DFT results

hydroxylated monoclinic ZrO2(-111), with 4.5 bridging OH per nm², carrying the product of Ru(C6H6)(chd) → Ru(C6H6)* + chd, H2 adsorbed, supercell area of 1.33 nm² / optB88-vdW//r²SCAN+rVV10 (remark: not checked against measurements) / molecular adsorption energy (negative if bound): -0.17 eV